Calculated properties

Crystal; Space group; System; Method; Remark; Isotropic part of the ¹¹⁵In hyperfine interaction [MHz]; b(¹¹⁵In) (A∥ = a + 2b) [MHz]
bixbyite In2O3; Ia-3; Mg_{In}-Mg_{In}, charge -1, spin 1/2, on the In site with 6 O at a mean 2.18 Å and the In site with 6 O at a mean 2.19 Å, about C1 symmetry, nucleus: In with 6 O at 2.12 to 2.27 Å, 2.27 Å from the atom with the most spin; r²SCAN on HSE06 geometries; "this charge is never the stable one; the isotropic part lacks core polarization"; -66.7; -2.81
zincblende InP; F-43m; In_{P} center, charge 0, spin 1, about C3v symmetry, nucleus: In with 3 P at 2.53 to 2.56 Å and 1 In at 2.79 Å, 2.79 Å from the atom with the most spin, mean of 3 alike; PBEsol on HSE06 geometries; the isotropic part lacks core polarization; 267; 40.0
InGaZnO4; P2/m; Mn_{Ga} center, Ga and Zn ordered in rows, charge -1, spin 5/2, about Cs symmetry, nucleus: In with 6 O at 2.15 to 2.22 Å, 3.63 Å from the atom with the most spin, mean of 2 alike; HSE; the isotropic part lacks core polarization; 10.1; 0.47